1. HfTi3, (0001)-oriented slab, roughly 9 Å in thickness, outermost Hf sites occupied by Al: GGA-PBEsol density of states within about 0.2 eV of the Fermi level 1.424 states/eV per atom, spin polarisation near the Fermi level -4.25 %, largest spin moment on one atom 0.344 μB
2. HfSnS4 (space group C2/m, #12): PBE+D3(BJ) lattice constant a 13.12 Å, lattice constant b 3.624 Å, lattice constant c 6.359 Å, density 5.286 g/cm³, mean distance to the nearest neighbour 2.549 Å, β of the conventional cell 117.8 °
3. HfGe2N4 (space group R3m, #160), neutral hafnium vacancy (VHf) (6-fold site), 28-site supercell: GGA-PBEsol net spin moment of the cell 4 μB, largest spin moment on one atom 0.222 μB
4. Li2AgSn2 (space group I41/amd), (001) surface, 9.9 Å film: PBE+D3 density of states within about 0.2 eV of the Fermi level 0.533 states/eV per atom
5. GaSbP6 (space group R3m), Pb substituting for Ga, under +2% of biaxial strain in the (0001) plane (on the ordered crystal's own axes), 1 in 4: GGA-PBEsol substitution energy 0.29 eV
6. LaAu3 (space group P63/mmc), (0001) surface, 7.1 Å film: vdW-DF-cx work function 3.47 eV
7. CoNiAl2 (space group P4/mmm, #123): SevenNet-l3i5 (machine-learned potential) volume 11.9 Å³ per atom
8. RuFe2Ni (space group P4/mmm, #123): GGA-PBE (remark: doubtful: the average over energy may be far from the value at the Fermi level itself, and can even change the other way) density of states within about 0.4 eV of the Fermi level 1.313 states/eV per atom, spin polarisation near the Fermi level -8.94 %
9. In3P2As (space group Imm2, #44): HSEsol calculated band gap 0.88 eV
10. TaNbAsP (space group Cm, #8), neutral niobium vacancy (VNb) (next to 4 As and 2 P), 36-atom host supercell, chemical potentials taken from the elemental phases: GGA-PBE (remark: doubtful: it includes the strain energy of another functional's geometry) formation energy 3.20 eV
11. CaCl2 (calcium chloride), (001)-oriented slab, roughly 10 Å in thickness, outermost Ca sites occupied by Sr: DFT-LDA electron affinity 1.13 eV
12. Ga2Al2SiO8(001) surface (space group C2/m, #12), 22.4 Å thin film: PBE0 ionization potential 8.07 eV
13. orthorhombic zinc monoantimonide(010) surface, 7.7 Å thin film: GGA-PBEsol calculated band gap 0.51 eV [expt.: bulk ZnSb (Pbca): band gap 0.48 eV (single crystal)]
14. rutile tin dioxide, ε_biaxial = -0.8%, strain plane (001): GGA-PBEsol lattice constant a 4.735 Å, lattice constant c 3.235 Å [expt.: unstrained SnO2 (rutile, P42/mnm): a = 4.736, c = 3.185 Å]
15. Pb3GeSe4, free-standing 2D crystal: GGA-PBE (remark: doubtful) ionization potential 4.31 eV
16. titanium dioxide(B) (space group C2/m, #12), (100)-oriented surface, 11.7 Å thin film: r2SCAN+rVV10 (remark: doubtful: it includes the strain energy of another functional's geometry) surface energy 1.05 J/m² [expt.: TiO2 (rutile, P42/mnm): mean surface energy 2.2 J/m² (anhydrous surface)]